*CHCHC + *O → *CCHC + *OH on Rh(211) by harmonic transition-state theory on rev-vdW-DF2 (remark: this method missed its lab check on barriers; a much lower path may exist) -> log10 of the forward rate constant in s⁻¹ (200 °C, per site at unit coverages) -1.7, log10 of the forward rate constant in s⁻¹ (300 °C, per site at unit coverages) 0.9, log10 of the forward rate constant in s⁻¹ (400 °C, per site at unit coverages) 2.7, log10 of the backward rate constant in s⁻¹ (300 °C, per site at unit coverages) 2.4
reaction HI* + F* → HF* + I* on Ru(0001) precovered with 11.8 O per nm², 1.02 nm² of surface per periodic cell by harmonic transition-state theory on optB88-vdW//rev-vdW-DF2 (remark: the same calculation in rev-vdW-DF2 missed its lab check on clean surfaces' barriers; the barrier may be too low, as DFT didn't follow the whole path; DFT didn't follow the whole path) -> log10 of the forward rate constant in s⁻¹ (200 °C, per site at unit coverages) 6.5, log10 of the forward rate constant in s⁻¹ (300 °C, per site at unit coverages) 7.6, log10 of the forward rate constant in s⁻¹ (400 °C, per site at unit coverages) 8.3, log10 of the backward rate constant in s⁻¹ (300 °C, per site at unit coverages) -2.7
surface reaction HI_ads + Cl_ads → HCl_ads + I_ads on Mo(110) by harmonic transition-state theory on optB88-vdW//rev-vdW-DF2 (remark: the same calculation in rev-vdW-DF2 missed its lab check on barriers) -> log10 of the forward rate constant in s⁻¹ (200 °C, per site at unit coverages) 10.8, log10 of the forward rate constant in s⁻¹ (300 °C, per site at unit coverages) 11.2, log10 of the forward rate constant in s⁻¹ (400 °C, per site at unit coverages) 11.4, log10 of the backward rate constant in s⁻¹ (300 °C, per site at unit coverages) 10.4
reaction MoO2Br2* + Si* → MoO2Br* + SiBr* on Si-terminated tetragonal MoSi2(112) precovered with 12.1 O per nm², 1.24 nm² of surface per periodic cell by harmonic transition-state theory on RPBE//rev-vdW-DF2 (remark: the surface itself rearranges; the layer rearranges into a higher form than its reference, and a lower one may exist; it may split as it lands; the layer has a lower arrangement that the search missed; the barrier may be too high, as the path starts above the reactants' lowest state; the saddle has no imaginary mode on a rigid slab; may include a further rebuilding of the surface) -> log10 of the forward rate constant in s⁻¹ (200 °C, per site at unit coverages) -32.7, log10 of the forward rate constant in s⁻¹ (300 °C, per site at unit coverages) -25.1, log10 of the forward rate constant in s⁻¹ (400 °C, per site at unit coverages) -19.9
reaction hfac* + HI* → Hhfac* + I* on Ir(111), Hhfac: hexafluoroacetylacetone (enol), hfac: hexafluoroacetylacetonate by harmonic transition-state theory on RPBE//rev-vdW-DF2 -> log10 of the forward rate constant in s⁻¹ (200 °C, per site at unit coverages) 12.9, log10 of the forward rate constant in s⁻¹ (300 °C, per site at unit coverages) 12.7, log10 of the forward rate constant in s⁻¹ (400 °C, per site at unit coverages) 12.6, log10 of the backward rate constant in s⁻¹ (300 °C, per site at unit coverages) 0.3